DFT results

We ran CHGNet 0.3.0 (machine-learned potential) on Co₂Au₂TeO₆ (#12) ((010) biaxial strain, ε = +1.5%) and found that its volume is 14.6 Å³/atom.
We ran r2SCAN on ScTiHf2Pd12 (I4/mmm) (-1% uniaxial strain along [100]) and found that its density of states within about 0.4 eV of the Fermi level is 0.149 states/eV per atom, its energy relative to the unstrained cell is 1.239 meV/atom and its uniaxial stress, positive in tension is -2.598 GPa.
We ran PBEsol on the W-Cr-Ni compound WCrNi₆ (#25) (uniaxially strained by +1% along [010]) and found that its theoretical band gap is 0.00 eV.
We ran rev-vdW-DF2 on C10H8I2N2Pt (C2/c) (remark: doubtful) and found that its mean electron mass is 2.78 m_e.
When HfCr2N (Cm) is calculated with HSE06 (remark: doubtful), the largest spin moment on one atom is 3.255 μB.
When the Cr-Au-Ni compound CrAu₂Ni (#119) (uniaxially strained by -3.6% along [110]) is calculated with OFR2, the density of states within about 0.4 eV of the Fermi level is 0.840 states/eV per atom and the largest spin moment on one atom is 3.364 μB.
We ran TASK on the cesium vanadium antimonide CsVSb (#129) and found that its net moment is 0.00 μB/atom.
We ran HSE06 on the barium iridium oxide BaIrO₂ (#63) ((010) biaxial strain, ε = +1%) and found that its density of states within about 0.2 eV of the Fermi level is 0.363 states/eV per atom, its energy relative to the unstrained cell is 1.844 meV/atom and its mean in-plane stress, positive in tension is 1.668 GPa.
We ran HSE06 on the magnesium manganese oxide Mg₆MnO₈ (#225) (uniaxially strained by +1% along [001]) and found that its net moment is 0.20 μB/atom.
We ran mBEEF on the vanadium molybdenum boride VMoB₂ (#38) and found that its energy of formation is -0.66 eV/atom.
We ran PBEsol+D3(BJ) on the gold aluminum oxide AuAlO₂ (#33) and found that its theoretical smallest direct gap is 1.918 eV.
We ran r2SCAN on HgSnSe (P3m1) and found that its energy of formation is -0.23 eV/atom.
We ran PBEsol on the cesium gold arsenide Cs₅AuAs₂ (#166) (remark: without LO-TO splitting) and found that its top optical phonon is 194 cm-1.
We ran PET-OMat-S (machine-learned potential) on NbMo2Si3C6 (P3m1) and found that its volume is 11.9 Å³/atom.
We ran r2SCAN on ZrNiGe4 (P4/mmm) (+2% biaxial strain in the (001) plane) and found that its strain normal to the (001) plane is -1.864 %.
We ran r2SCAN on Ag2HgSiS3Te (Cm) (-2% biaxial strain in the (010) plane) and found that its energy relative to the unstrained cell is 5.174 meV/atom and its mean in-plane stress, positive in tension is -1.655 GPa.